Within RPBE//rev-vdW-DF2, the dissociation of adsorbed RhH(PF₃)₄ into adsorbed Rh(PF₃)₄ and H on CO-precovered Rh(111) (5.7 CO per nm²) (supercell area of 1.57 nm²) (remark: any barrier to entering the layer is left out) is found to have an energy of the transition state relative to the gas-phase reactant of 2.50 eV.
CH₃CH(CH₃)OH(ads) → CH₃C(CH₃)OH(ads) + H(ads) on Ru(0001) with 1.3 nm⁻² of preadsorbed 2,4-dimethylpentadienyl (1.59 nm² cell, dmpd: 2,4-dimethylpentadienyl) was studied in rev-vdW-DF2 (remark: this method missed its lab check on clean surfaces' barriers; any barrier to entering the layer is left out), where its energy of the transition state relative to the gas-phase reactant equals 0.05 eV.
Within r2SCAN+rVV10//rev-vdW-DF2, the reaction MoCp(CO)2(NO)* → Mo(CO)2(NO)* + (Cp)* on Mo(110) precovered with 6.8 O per nm² (supercell area of 1.75 nm²) (remark: the same calculation in rev-vdW-DF2 missed its lab check on clean surfaces' barriers; DFT didn't follow the whole path; the saddle is mainly another motion than the bond's breaking) is found to have an energy of the transition state relative to the gas-phase reactant of -2.42 eV.
the surface reaction HCOOH* → HCO* + OH* on Ir(111) precovered with 1.2 (EtCp)/nm² (supercell area of 1.61 nm²) was studied in rev-vdW-DF2 (remark: this method missed its lab check on clean surfaces' barriers; any barrier to entering the layer is left out), where its energy of the transition state relative to the gas-phase reactant equals -0.37 eV.
the reaction Cu(P(CH3)3)(Cp)* → Cu(P(CH3)3)* + (Cp)* on Al-terminated θ-CuAl2(001) precovered with 6.0 C2H5 per nm² (supercell area of 1.83 nm²) was studied in RPBE//rev-vdW-DF2 (remark: the saddle has no imaginary mode on a rigid slab; the surface itself rearranges; the layer rearranges into a higher form than its reference, and a lower one may exist; the search may have missed a lower arrangement of the layer; getting through the layer probably has a higher barrier), where its energy of the transition state relative to the gas-phase reactant equals 4.66 eV.